Simulation summary

formula  system  method  remark  result
amorphous In-Ga-Zn oxide (In:Ga:Zn = 4:2:3)  metal with a share of the trapped electrons at an O vacancy (charge 0)  HSE06 on r²SCAN geometries  such values missed their lab check, which had only other elements; a learned potential made the glass; some sites may ionize in a larger cell; some sites include a lasting rearrangement of the glass  ¹¹⁵In NMR quadrupolar coupling magnitude abs(C_Q), averaged over the 7 sites with 5 In–O bonds each 180 MHz
amorphous InGaZnO4  metal with a share of the trapped electrons at an O vacancy (charge 0)  r²SCAN  such values missed their lab check, which had only other elements; a learned potential made the glass; some sites may ionize in a larger cell; some sites include a lasting rearrangement of the glass  site-averaged magnitude of C_Q for ¹¹⁵In (50 sites with In in that position) 247 MHz; ¹¹⁵In nuclear quadrupole coupling constant C_Q (absolute value, minimum over 50 indium sites) 72 MHz; max. absolute ¹¹⁵In QCC (C_Q, 50 In sites) 588 MHz; variability (1 SD) in the magnitude of the ¹¹⁵In QCC (C_Q) across 50 In-occupied sites 99 MHz; ¹¹⁵In NMR quadrupolar coupling magnitude abs(C_Q), averaged over the 12 sites with 3 In–O bonds each 289 MHz; ¹¹⁵In NMR quadrupolar coupling magnitude abs(C_Q), averaged over the 29 sites with 4 In–O bonds each 229 MHz
amorphous indium gallium zinc oxide with an atomic ratio of In:Ga:Zn = 3:1:2  metal with a share of the trapped electrons at an O vacancy (charge 0)  LAK on r²SCAN geometries  such values missed their lab check, which had only other elements; a learned potential made the glass; some sites may ionize in a larger cell; some sites include a lasting rearrangement of the glass  ¹¹⁵In NMR quadrupolar coupling magnitude abs(C_Q), averaged over the 7 sites with 5 In–O bonds each 156 MHz